Relaxed structures from a DFT study of these cases:
- the reaction Sc(PEt3)* + PEt3(g) → Sc(PEt3)2* at a top Sc atom (originally bonded to 5 F) on ScF3(100) at its fivefold site
- the reaction Sc(PEt3)2* + 3 F* → Sc vacancy + ScF3(PEt3)2(g) at a top Sc atom (originally bonded to 5 F) on ScF3(100) at its fivefold site
- the reaction Sc* + 3 F* → Sc vacancy + ScF3(g) at a top Sc atom (originally bonded to 5 F) on ScF3(100) at its fivefold site
- the reaction Sc* + 3 F* + 2 PEt3(g) → Sc vacancy + ScF3(PEt3)2(g) at a top Sc atom (originally bonded to 5 F) on ScF3(100) at its fivefold site
- the etch reaction ScF3(s) + 2 PEt3(g) → ScF3(PEt3)2(g) of bulk ScF3 (Pm-3m)
- a top Sc atom (originally bonded to 5 F) carrying 1 PEt3 on ScF3(100) at its fivefold site
- a top Sc atom (originally bonded to 5 F) carrying 2 PEt3 on ScF3(100) at its fivefold site

They can include metastable forms and reference structures, such as a clean host or a free molecule. Learned potentials proposed many of the starting structures, and made any amorphous part.

A slab (C12F90H30P2Sc30), relaxed in r2SCAN+rVV10 with the first 35 atoms held:
164
Lattice="12.7155 0 0 0 12.7155 0 0 0 32.5" pbc="T T F"
F 8.837 1.39 6.002
F 1.21 3.934 6.002
F 6.298 6.477 6
F 11.379 9.02 6.001
F 3.749 11.561 6.002
Sc 8.912 1.263 7.825
Sc 1.282 3.806 7.824
Sc 6.368 6.349 7.822
Sc 11.455 8.892 7.823
Sc 3.825 11.435 7.824
F 10.866 0.598 7.906
F 0.639 1.844 7.917
F 3.237 3.141 7.907
F 5.725 4.387 7.915
F 8.323 5.684 7.906
F 10.812 6.931 7.918
F 0.694 8.227 7.903
F 3.183 9.474 7.919
F 5.78 10.771 7.904
F 8.268 12.017 7.918
F 4.487 0.663 8.087
F 6.963 1.904 8.101
F 9.573 3.205 8.089
F 12.049 4.447 8.099
F 1.943 5.748 8.091
F 4.419 6.989 8.096
F 7.029 8.292 8.088
F 9.506 9.533 8.1
F 12.117 10.835 8.087
F 1.877 12.076 8.102
Sc 0.005 0.001 8.293
Sc 5.091 2.544 8.293
Sc 10.177 5.087 8.293
Sc 2.548 7.63 8.292
Sc 7.634 10.173 8.293
F 6.505 6.169 9.95
F 11.53 8.741 9.947
F 8.987 1.112 10.006
F 1.341 3.69 9.981
F 3.927 11.35 9.979
F 12.484 0.316 10.174
F 5.143 2.62 10.229
F 9.942 5.163 10.207
F 2.398 7.774 10.191
F 7.615 10.406 10.209
F 12.011 4.401 11.739
F 4.454 6.948 11.742
F 12.088 10.844 11.697
F 1.882 12.083 11.684
Sc 8.933 1.219 11.913
Sc 6.371 6.352 11.888
F 7.011 8.269 11.86
Sc 11.476 8.906 11.905
F 9.533 9.516 11.95
Sc 1.245 3.798 11.955
F 1.899 5.708 12.043
Sc 3.802 11.441 11.951
F 4.484 0.636 12.093
F 9.519 3.115 12.148
F 3.199 3.189 12.105
F 10.871 6.968 12.131
F 5.727 10.793 12.143
F 0.67 1.869 12.214
F 7.059 1.866 12.166
F 5.766 4.447 12.238
Sc 2.586 7.601 12.222
F 0.667 8.258 12.24
F 3.218 9.52 12.165
Sc 0.031 12.679 12.164
Sc 5.097 2.54 12.31
Sc 10.191 5.075 12.252
F 8.267 5.722 12.301
Sc 7.638 10.141 12.263
F 10.795 0.626 12.385
F 8.297 12.088 12.382
F 11.516 9.465 13.841
F 0.671 4.021 13.903
F 6.114 6.707 13.916
F 3.268 11.652 13.928
F 3.052 7.398 14.109
F 0.358 12.404 14.103
F 10.294 4.804 14.215
F 7.698 9.766 14.21
F 5.331 2.441 14.277
H 8.624 2.985 14.849
F 2.848 3.118 14.768
F 10.417 7.315 14.827
F 5.613 11.174 14.815
H 9.291 1.355 15.113
F 0.715 7.953 15.322
C 9.051 2.307 15.592
F 10.822 12.341 15.553
Sc 11.623 8.706 15.663
Sc 1.21 3.732 15.802
Sc 6.274 6.432 15.806
Sc 3.847 11.466 15.822
F 8.267 11.879 15.783
H 9.998 2.737 15.927
F 5.448 4.62 15.854
F 8.187 5.954 15.86
F 3.215 9.548 15.887
F 0.406 1.79 16.041
F 2.001 5.583 16.019
F 4.251 0.728 16.081
Sc 4.383 2.78 16.125
Sc 10.361 5.676 16.101
Sc 2.551 7.575 16.146
Sc 6.978 10.367 16.071
Sc 0.063 12.478 16.099
F 12.104 4.571 16.246
F 12.579 10.426 16.22
F 6.769 8.354 16.304
F 10.01 9.718 16.328
H 7.188 1.563 16.364
F 4.495 7.02 16.51
F 1.998 12.057 16.507
C 8.061 2.109 16.733
H 7.706 3.067 17.121
F 11.349 7.218 17.051
F 2.617 3.187 17.161
F 5.301 10.888 17.166
Sc 9.822 11.567 17.179
F 5.287 2.718 17.749
F 9.717 4.948 17.689
F 8.032 10.571 17.78
F 11.701 12.383 17.801
H 11.161 2.832 17.928
F 1.958 7.881 17.878
P 8.659 1.126 18.171
H 6.421 0.311 18.369
H 9.414 8.189 18.388
H 12.368 8.668 18.568
H 0.16 10.313 18.839
C 11.001 2.549 18.968
C 7.108 0.774 19.083
H 11.588 1.655 19.171
H 8.973 3.27 19.181
C 9.521 2.328 19.264
C 12.331 9.484 19.294
H 6.655 1.729 19.358
C 9.548 8.477 19.434
P 10.566 10.008 19.403
H 11.382 3.367 19.581
H 11.009 6.928 19.842
H 8.561 8.801 19.779
H 7.655 11.595 19.974
H 9.352 6.463 20.174
C 10.061 7.29 20.24
H 9.388 1.962 20.287
H 1.322 8.693 20.31
C 7.303 12.578 20.288
H 10.655 0.053 20.555
C 0.322 9.04 20.572
H 6.356 12.442 20.813
H 8.018 0.275 21.004
H 12.156 11.98 21.008
H 12.52 8.221 21.069
C 10.404 10.687 21.101
C 11.091 12.041 21.241
H 10.195 7.537 21.295
H 0.422 9.859 21.286
H 9.335 10.777 21.308
H 10.81 9.964 21.813
H 10.991 12.428 22.257

A slab (C12F90H30P2Sc30), relaxed in r2SCAN+rVV10 with the first 35 atoms held:
164
Lattice="12.7155 0 0 0 12.7155 0 0 0 32.5" pbc="T T F"
F 8.837 1.39 6.002
F 1.21 3.934 6.002
F 6.298 6.477 6
F 11.379 9.02 6.001
F 3.749 11.561 6.002
Sc 8.912 1.263 7.825
Sc 1.282 3.806 7.824
Sc 6.368 6.349 7.822
Sc 11.455 8.892 7.823
Sc 3.825 11.435 7.824
F 10.866 0.598 7.906
F 0.639 1.844 7.917
F 3.237 3.141 7.907
F 5.725 4.387 7.915
F 8.323 5.684 7.906
F 10.812 6.931 7.918
F 0.694 8.227 7.903
F 3.183 9.474 7.919
F 5.78 10.771 7.904
F 8.268 12.017 7.918
F 4.487 0.663 8.087
F 6.963 1.904 8.101
F 9.573 3.205 8.089
F 12.049 4.447 8.099
F 1.943 5.748 8.091
F 4.419 6.989 8.096
F 7.029 8.292 8.088
F 9.506 9.533 8.1
F 12.117 10.835 8.087
F 1.877 12.076 8.102
Sc 0.005 0.001 8.293
Sc 5.091 2.544 8.293
Sc 10.177 5.087 8.293
Sc 2.548 7.63 8.292
Sc 7.634 10.173 8.293
F 6.506 6.144 9.945
F 8.993 1.107 10.013
F 1.326 3.698 9.981
F 11.524 8.733 9.953
F 3.927 11.327 9.976
F 12.49 0.301 10.177
F 5.149 2.665 10.216
F 9.963 5.164 10.215
F 2.409 7.782 10.193
F 7.609 10.433 10.206
F 4.464 6.965 11.723
F 12.099 10.834 11.725
F 1.888 12.088 11.701
F 12.007 4.409 11.761
F 7.032 8.269 11.779
Sc 8.925 1.211 11.921
Sc 6.374 6.357 11.88
Sc 11.475 8.897 11.913
F 9.538 9.526 11.946
Sc 3.807 11.445 11.945
F 4.493 0.64 12.005
Sc 1.24 3.803 11.955
F 1.908 5.71 12.044
F 7.051 1.876 12.125
F 3.187 3.176 12.076
F 0.654 1.877 12.213
F 9.525 3.104 12.159
F 10.858 6.965 12.186
Sc 2.594 7.603 12.225
F 0.666 8.243 12.23
F 3.194 9.533 12.195
F 5.717 10.771 12.169
Sc 0.029 12.679 12.169
Sc 5.09 2.545 12.273
F 5.75 4.461 12.265
Sc 10.183 5.063 12.277
F 8.263 5.705 12.293
Sc 7.634 10.13 12.254
F 10.79 0.609 12.389
F 8.281 12.083 12.393
F 0.676 4.037 13.908
F 6.209 6.812 13.892
F 11.5 9.429 13.857
F 3.369 11.711 13.939
F 3.153 7.358 14.088
F 0.41 12.417 14.098
F 5.288 2.342 14.224
F 7.664 9.7 14.19
F 10.255 4.786 14.255
H 8.139 2.783 14.655
F 2.874 3.184 14.729
H 9 1.232 14.896
F 10.392 7.335 14.928
F 5.741 11.315 14.867
F 0.835 7.994 15.186
H 7.302 1.385 15.332
C 8.254 1.916 15.312
F 5.38 4.672 15.534
F 10.897 12.388 15.575
Sc 11.746 8.675 15.668
F 8.419 11.734 15.731
Sc 1.243 3.751 15.799
Sc 6.303 6.412 15.768
F 3.333 9.563 15.81
Sc 3.94 11.497 15.832
F 8.188 5.856 15.94
F 0.5 1.79 16.039
Sc 4.418 2.826 16.05
F 2.001 5.615 16.039
Sc 10.414 5.672 16.144
Sc 2.625 7.6 16.104
Sc 7.035 10.326 16.076
Sc 0.15 12.482 16.097
F 4.332 0.77 16.189
F 12.108 4.489 16.247
F 12.685 10.432 16.169
F 6.822 8.322 16.31
F 4.542 6.998 16.537
F 10.205 9.654 16.506
F 2.09 12.068 16.508
C 8.688 2.396 16.696
H 9.705 2.799 16.651
H 8.037 3.202 17.044
F 11.615 7.127 16.987
F 2.688 3.194 17.133
F 5.351 10.821 17.174
Sc 9.913 11.546 17.177
F 5.497 3.083 17.554
H 6.552 0.325 17.67
F 9.875 5.077 17.821
F 1.945 8.013 17.782
F 8.114 10.53 17.767
F 11.809 12.392 17.809
P 8.763 1.135 18.039
C 7.033 0.806 18.527
H 8.951 8.233 18.465
H 12.041 8.77 18.468
H 6.524 1.759 18.656
H 0.248 10.179 18.927
H 10.419 2.528 19.019
H 8.307 3.909 19.238
H 10.256 7.353 19.261
C 12.239 9.45 19.298
C 9.496 2.099 19.421
C 9.338 7.914 19.435
P 10.676 10.368 19.613
H 7.434 11.708 19.673
C 6.891 12.648 19.769
H 8.615 7.225 19.875
H 5.84 12.405 19.928
C 8.607 3.195 20.002
H 0.998 8.124 20.094
H 9.796 1.389 20.195
C 0.105 8.638 20.45
C 9.56 9.114 20.354
H 7.711 2.782 20.467
H 8.611 9.617 20.555
H 11.616 12.347 20.56
H 7.246 0.455 20.659
H 9.157 3.749 20.764
H 12.117 7.883 20.804
C 11.134 11.476 21.012
H 9.968 8.796 21.32
H 0.389 9.262 21.298
H 9.145 12.317 21.312
H 11.892 10.972 21.617
C 9.963 11.893 21.895
H 9.561 11.044 22.448
H 10.279 12.643 22.622

A molecule (C12F3H30P2Sc), relaxed in r2SCAN+rVV10:
48
C12F3H30P2Sc
Sc 0.274 0.141 -0.011
F -0.203 -0.095 -1.822
F -1.081 0.413 1.282
F 2.094 0.095 0.503
P 0.55 2.887 -0.374
C -0.531 3.656 -1.651
C -1.879 2.952 -1.799
C 2.242 3.38 -0.885
C 2.775 2.526 -2.031
C 0.284 3.912 1.127
C -1.148 3.854 1.652
H -0.652 4.719 -1.414
H 0.019 3.602 -2.595
H -2.433 2.936 -0.86
H -1.732 1.918 -2.114
H -2.497 3.455 -2.545
H 2.241 4.445 -1.142
H 2.875 3.258 -0.002
H 3.767 2.864 -2.335
H 2.127 2.572 -2.908
H 2.852 1.482 -1.725
H 0.584 4.942 0.906
H 0.979 3.529 1.88
H -1.229 4.388 2.599
H -1.464 2.822 1.81
H -1.844 4.321 0.953
P 0.01 -2.602 0.379
C -1.507 -3.028 1.319
C -2.773 -2.547 0.617
C -0.12 -3.56 -1.183
C -0.435 -5.046 -1.057
C 1.348 -3.436 1.319
C 1.698 -2.684 2.602
H -1.412 -2.531 2.288
H -1.535 -4.106 1.507
H -3.655 -2.774 1.217
H -2.74 -1.468 0.464
H -2.902 -3.027 -0.355
H -0.866 -3.046 -1.793
H 0.832 -3.403 -1.7
H 0.318 -5.572 -0.469
H -0.469 -5.514 -2.043
H -1.404 -5.211 -0.584
H 1.06 -4.469 1.534
H 2.217 -3.469 0.656
H 2.027 -1.669 2.373
H 0.842 -2.621 3.276
H 2.501 -3.191 3.137

A molecule (C12F3H30P2Sc), relaxed in r2SCAN+rVV10:
48
C12F3H30P2Sc
Sc -0.058 -0.211 0.366
F -0.554 0.74 1.918
F 0.807 0.704 -1.048
F -0.406 -2.06 0.186
P 2.476 -0.68 1.415
C 2.645 -0.543 3.239
C 4.058 -0.609 3.806
C 3.224 -2.305 1.004
C 3.026 -2.665 -0.468
C 3.678 0.528 0.737
C 3.313 1.966 1.097
H 2.148 0.388 3.521
H 2.021 -1.342 3.65
H 4.675 0.214 3.442
H 4.037 -0.544 4.895
H 4.557 -1.543 3.542
H 4.285 -2.304 1.27
H 2.728 -3.045 1.639
H 3.475 -3.634 -0.691
H 3.488 -1.927 -1.126
H 1.964 -2.717 -0.71
H 4.69 0.276 1.07
H 3.647 0.403 -0.348
H 3.348 2.133 2.175
H 4.005 2.667 0.629
H 2.307 2.206 0.75
P -2.48 0.437 -0.828
C -3.787 0.932 0.363
C -5.107 1.467 -0.182
C -2.282 1.842 -2.006
C -3.275 1.965 -3.158
C -3.224 -0.919 -1.813
C -2.201 -1.536 -2.767
H -3.315 1.66 1.028
H -3.954 0.043 0.98
H -5.811 1.643 0.634
H -4.967 2.415 -0.702
H -5.575 0.767 -0.876
H -2.287 2.745 -1.385
H -1.261 1.758 -2.388
H -4.305 2.051 -2.815
H -3.048 2.85 -3.756
H -3.219 1.102 -3.823
H -4.107 -0.564 -2.351
H -3.56 -1.668 -1.091
H -1.37 -1.965 -2.206
H -1.794 -0.794 -3.456
H -2.657 -2.328 -3.362
